Calculated properties

Task: estimate the r²SCAN result for Y2Be2SiO7 (P-421m).
Answer: maximum squared thickness-shear coupling factor 2.8 %, largest effective transverse piezoelectric coefficient of a clamped film 0.57 C/m² and maximum energy harvesting figure of merit 3.2 GPa

Q: What does r²SCAN give for hexagonal Ca$_{10}$Si$_3$O$_{24}$S$_3$F$_2$ (P$\bar{6}$) (remark: has imaginary modes)?
A: The highest LO frequency of the IR-active modes is 1189 1/cm.

Q: What does r²SCAN give for KNaGdTaO5 (P4/nmm)?
A: The mass-specific isochoric heat capacity at 298 K is 0.378 J/(g K).

Task: estimate the r²SCAN result for monoclinic barium bismuth oxide Ba$_5$Bi$_2$O$_{10}$ (Cc).
Answer: static dielectric constant ε$_0$ 19